Simulation summary

formula; symmetry; system; method; remark; result
wurtzite gallium mononitride; P63mc, no. 186; B interstitial; HSE06; this charge state isn't settled; "shortest B–N bond length, q = +3 1.50 Å; shortest B–N bond length, q = +1 1.28 Å; shortest B–N bond length, q = 0 1.32 Å; shortest B–N bond length, q = -1 1.39 Å"
Al7N8Sc; Cm, no. 8; B at the Sc position, ordered phase of the alloy; DD-RSH-CAM; this charge state isn't settled; "shortest B–N bond length, q = +2 1.51 Å; magnitude of the B displacement from its lattice site for defect charge +2 0.54 Å; shortest B–N bond length, q = 0 1.66 Å; magnitude of the B displacement from its lattice site for defect charge 0 0.06 Å"
Al7GaN8; Cm, no. 8; B at the Ga position, ordered phase of the alloy; DD-RSH-CAM; -; "shortest B–N bond length, q = +2 1.50 Å; magnitude of the B displacement from its lattice site for defect charge +2 0.36 Å; shortest B–N bond length, q = 0 1.66 Å; magnitude of the B displacement from its lattice site for defect charge 0 0.02 Å"
β-trisilicon tetranitride; -; B at the N position, 2c site, 3-fold coordinated by silicon, average site–Si distance 1.73 Å; DD-RSH-CAM; -; "shortest B–N bond length, q = +2 1.58 Å; magnitude of the B displacement from its lattice site for defect charge +2 0.87 Å; shortest B–N bond length, q = +1 1.67 Å; magnitude of the B displacement from its lattice site for defect charge +1 0.76 Å; shortest B–N bond length, q = 0 1.76 Å; magnitude of the B displacement from its lattice site for defect charge 0 0.66 Å"
anosovite-type tritantalum pentanitride; -; B at the N position, 4c site, 4-fold coordinated by tantalum, average site–Ta distance 2.14 Å; DD-RSH-CAM; -; "shortest B–N bond length, q = 0 1.44 Å; magnitude of the B displacement from its lattice site for defect charge 0 2.20 Å"